Computed values

Janus SnSeS (P3m1)
functional: r2SCAN+rVV10
B/G: 1.62
P-wave velocity VP: 3.48 km s⁻¹
shear wave velocity: 2.02 km s⁻¹
Debye sound velocity vD: 2.25 km s⁻¹
characteristic Debye temperature Θ: 230 K
κL,min: 0.49 W/mK

C7H16N2O9 (P21212, no. 18)
functional: r2SCAN+rVV10 shifted to the HSE06 gap
long-wavelength refractive index: 1.55
electronic contribution to the dielectric constant: 2.41
n at 589 nm: 1.57
optical birefringence (λ → ∞): 0.186
birefringence at a wavelength of 589 nm: 0.198
V-number: 60

C3H2N2O3 (P21/c, no. 14)
functional: r2SCAN + spin-orbit coupling
band gap Eg including spin-orbit coupling (r2SCAN): 3.05 eV

intermetallic Ba2Ca3Zn2 (Cmmm, no. 65)
functional: DFT-r2SCAN
mean atomic volume: 37.2 Å³/atom

UTe2Cl (Cmcm, no. 63)
functional: DFT-HSE06
computed min. direct gap: 0.08 eV

intermetallic TiTaRh2 (P4/mmm, no. 123)
functional: DFT-r2SCAN
imaginary part of the dielectric constant due to interband transitions at 3 eV: 21
imaginary part of the dielectric constant due to interband transitions at 5 eV: 16

K2Cm2Ti3O10 (I4/mmm, no. 139)
functional: DFT-r2SCAN
mean atomic volume: 12.9 Å³/atom

sodium calcium magnesium fluoride Na2CaMgF6 (P21/c, no. 14)
functional: DFT-r2SCAN
magnitude of CQ(Ca): 1.30 MHz
highest nuclear quadrupole resonance frequency of calcium: 0.269 MHz
main component Vzz of the EFG tensor at Mg: -0.40 ×10²¹ V/m²
Mg quadrupolar asymmetry parameter ηQ: 0.93
magnitude of CQ(Mg): 1.94 MHz
highest nuclear quadrupole resonance frequency of magnesium: 0.518 MHz

zirconium telluride ZrTe2 (R-3m, no. 166)
functional: r2SCAN+rVV10
CIE 1976 lightness: 62
a* coordinate in CIELAB color space: 18
color parameter b*: 12
C* (CIELAB color): 22

barium silver antimonide BaAg6Sb2 (P4/mmm, no. 123)
functional: DFT-r2SCAN
5p-projected electron count per Ba site in the occupied bands: 6.0
normalized first moment of the occupied Ba 5p projected density of states about EF: -14.13 eV
4d-projected electron count per Ag site in the occupied bands: 9.9
normalized first moment of the occupied Ag 4d projected density of states about EF: -4.78 eV
5s-projected electron count per Sb site in the occupied bands: 1.8
normalized first moment of the occupied Sb 5s projected density of states about EF: -9.36 eV

intermetallic MgZr5In6 (C2/m, no. 12)
functional: DFT-r2SCAN
Bader volume averaged over Mg sites: 7.0 Å^3
Bader volume averaged over Zr sites: 18.8 Å^3
Bader volume averaged over In sites: 26.8 Å^3

strontium lanthanum osmium iodide SrLa6OsI12 (R-3, no. 148)
functional: r2SCAN+rVV10
logarithmic volume derivative of the magnetic moment: 0.12
B: 16.9 GPa

CoIrGaAl (F-43m)
functional: DFT-r2SCAN
Bader volume averaged over Co sites: 12.8 Å^3
Bader volume averaged over Ir sites: 23.1 Å^3
Bader volume averaged over Ga sites: 10.6 Å^3
Bader volume averaged over Al sites: 4.7 Å^3

ordered Zr2Sn0.5Si0.5 (P4/mcc, no. 124)
functional: DFT-r2SCAN
reflectivity (450 nm): 47 %
reflectivity (550 nm): 48 %
reflectivity (633 nm): 52 %
reflectivity (650 nm): 53 %

Fr2SeCl6 (Fm-3m, no. 225)
functional: r2SCAN+rVV10
minimum selenium–chlorine bond distance d_min: 2.43 Å
minimum francium–chlorine bond distance d_min: 3.67 Å

intermetallic LaYCu10 (Pmmm, no. 47)
functional: DFT-r2SCAN
mean atomic volume: 15.0 Å³/atom

strontium silver antimonide SrAg3Sb2 (C2/m, no. 12)
functional: r2SCAN+rVV10
reflectivity (450 nm): 47 %
reflectivity (550 nm): 45 %
reflectivity (633 nm): 43 %
reflectivity (650 nm): 43 %

calcium rhodium zirconium oxide Ca2RhZrO6 (P21/c, no. 14)
functional: DFT-HSE06
maximum absolute site-projected moment within Rh spheres: 0.58 Bohr magnetons

RbBa2US5 (Immm)
functional: DFT-HSE06
computed min. direct gap: 2.21 eV

strontium dysprosium aluminum oxide SrDyAl3O7 (Cmm2, no. 35)
functional: DFT-r2SCAN
electron DOS mass mde: 0.46 m₀
effective density of states at the conduction band edge at 300 K: 7.7e+18 cm^-3
energy of the next conduction band above the lowest one: 1.13 eV
valence-band hole effective mass: 5.9 m₀
effective hole mass for density of states calculations: 8.0 m₀
300 K effective density of valence-band states NV: 5.7e+20 cm^-3

RbCsSiTe2S (C2/m, no. 12)
functional: r2SCAN+rVV10
main component Vzz of the EFG tensor at Cs: 7.40 ×10²¹ V/m²
Cs quadrupolar asymmetry parameter ηQ: 0.69
magnitude of CQ(Cs): 0.613 MHz
highest nuclear quadrupole resonance frequency of cesium: 0.125 MHz
main component Vzz of the EFG tensor at Rb: 3.12 ×10²¹ V/m²
Rb quadrupolar asymmetry parameter ηQ: 0.25

yttrium telluride Y3Te4 (I4/mmm, no. 139)
functional: r2SCAN+rVV10
formation energy per atom: -1.64 eV atom⁻¹

intermetallic Fe2Co3Al (Cmmm, no. 65)
functional: DFT-r2SCAN
reflectivity (450 nm): 53 %
reflectivity (550 nm): 55 %
reflectivity (633 nm): 55 %
reflectivity (650 nm): 56 %

radium lanthanum fluoride RaLaF5 (C2/c, no. 15)
functional: DFT-r2SCAN
formation energy per atom: -4.32 eV atom⁻¹

magnesium silicide MgSi (Cmcm, no. 63)
functional: DFT-r2SCAN
mean atomic volume: 18.6 Å³/atom

intermetallic TaNb2Al2 (P4/mbm, no. 127)
functional: DFT-r2SCAN
5d-projected electron count per Ta site in the occupied bands: 3.8
normalized first moment of the occupied Ta 5d projected density of states about EF: -1.69 eV
4d-projected electron count per Nb site in the occupied bands: 4.4
normalized first moment of the occupied Nb 4d projected density of states about EF: -1.85 eV
3p-projected electron count per Al site in the occupied bands: 2.2
normalized first moment of the occupied Al 3p projected density of states about EF: -2.65 eV

ordered Y2Mg0.5Zn0.5Ag (R-3m, no. 166)
functional: DFT-r2SCAN
Bader volume averaged over Y sites: 18.6 Å^3
Bader volume averaged over Mg sites: 19.9 Å^3
Bader volume averaged over Ag sites: 35.8 Å^3
Bader volume averaged over Zn sites: 29.8 Å^3

Pb3Bi2Te6 (R-3m)
functional: r2SCAN+rVV10
⟨q_Bader⟩(Pb): 0.75 e
⟨q_Bader⟩(Bi): 0.78 e
⟨q_Bader⟩(Te): -0.64 e

intermetallic Sc4Ni2ZnGa (R-3m, no. 166)
functional: DFT-r2SCAN
remark: metallic, and in good metals electrons carry most of the heat
B/G: 2.17
P-wave velocity VP: 5.54 km s⁻¹
shear wave velocity: 2.96 km s⁻¹
Debye sound velocity vD: 3.31 km s⁻¹
characteristic Debye temperature Θ: 382 K
κL,min: 0.96 W/mK

Pd2Ni2TiZrHfAs4 (Pm, no. 6)
functional: DFT-r2SCAN
Fermi-level DOS projected onto Hf 5d orbitals (per eV per Hf atom): 0.19
Fermi-level DOS projected onto Zr 4d orbitals (per eV per Zr atom): 0.28
Fermi-level DOS projected onto Ti 3d orbitals (per eV per Ti atom): 0.53
Fermi-level DOS projected onto Ni 3d orbitals (per eV per Ni atom): 0.20
Fermi-level DOS projected onto Pd 4d orbitals (per eV per Pd atom): 0.080
Fermi-level DOS projected onto As 4s orbitals (per eV per As atom): 0.006

LiSr3Be3B3O9F4 (R3m, no. 160)
functional: DFT-r2SCAN
minimum boron–oxygen bond distance d_min: 1.37 Å
minimum beryllium–oxygen bond distance d_min: 1.59 Å
minimum beryllium–fluorine bond distance d_min: 1.66 Å
minimum lithium–fluorine bond distance d_min: 1.82 Å
minimum strontium–fluorine bond distance d_min: 2.43 Å

cesium manganese tin chloride Cs4Mn3SnCl12 (Im-3m, no. 229)
functional: r2SCAN+U+rVV10
mean Mn spin magnetic moment including the spin polarization it induces: 5 Bohr magnetons